Computed values

At the r2SCAN+rVV10 level, an M-phase (P21/c) ZrO2 (-111) film with 10 layers of metal ions and vacuum on both sides (bare surfaces) (remark: the same calculation in HSE06 missed its lab check; the k-mesh can miss a band edge) shows an ionisation energy (from the bulk band edge, mean of both faces) of 7.17 eV.
According to HSE06 on r2SCAN+rVV10 geometries, an M-phase (P21/c) Hf0.5Zr0.5O2 (001) film with 6 layers of metal ions and vacuum on both sides (alternating Hf and Zr planes, 2 O adsorbed as peroxide on each surface per 27 Å² cell) (remark: this method missed its lab check; the k-mesh can miss a band edge) has an ionisation energy (from the bulk band edge, face with the higher vacuum level) of 9.66 eV and an ionisation energy (from the bulk band edge, face with the lower vacuum level) of 9.63 eV.
At the r2SCAN+rVV10 level, a free-standing (001)-oriented anatase TiO2 film (I41/amd, 6 cation layers thick) (2×2 surface unit cell, area 57 Å², NH3 adsorbed on both sides, 1 on each) (remark: not checked against measurements; sensitive to the arrangement of H; the k-mesh can miss a band edge) shows an ionisation energy (mean of both faces) of 7.50 eV, an electron affinity (mean of both faces) of 5.48 eV and a calculated band gap (counting any surface states) of 2.02 eV.
At the one-shot HSE06 on r2SCAN+rVV10 orbitals and geometries level, a substrate-free SnO2 film (tetragonal rutile, P42/mnm) with (100) orientation and 10 layers of cations (bare surfaces) (remark: this method missed its lab check; the k-mesh can miss a band edge) shows an ionisation energy (from the bulk band edge, mean of both faces) of 9.25 eV.
At the HSE06 on r2SCAN+rVV10 geometries level, an M-phase (P21/c) HfO2 (111) film with 3 layers of metal ions and vacuum on both sides (after in-plane lattice relaxation, areas referred to the as-cut slab, bare surfaces) (remark: this method missed its lab check; the k-mesh can miss a band edge) shows an ionisation energy (from the bulk band edge, mean of both faces) of 8.07 eV.
According to r2SCAN+rVV10, a free-standing (0001) film of 4 cation layers cut from wurtzite (P63mc) AlN (2×2 cell, with 3 × (OH⁻ added on the positive face and H⁺ added on the negative face) per 33 Å² cell) (remark: not checked against measurements; sensitive to the arrangement of H; the k-mesh can miss a band edge) has an ionisation energy (polarization's positive face) of 4.84 eV, an ionisation energy (polarization's negative face) of 3.61 eV, an electron affinity (polarization's positive face) of 2.04 eV, an electron affinity (polarization's negative face) of 0.80 eV and a calculated band gap (counting any surface states) of 2.80 eV.